Computed values

crystal  space group  theory  result
CsHgF3  P4/mmm  r2SCAN  ρ 6.68 g/cm³; energy above the convex hull of competing phases 46 meV per atom; crystal binding energy relative to isolated atoms 2.91 eV per atom
NaTlW2O8  I-4  r2SCAN  atomic volume 12 Å³/atom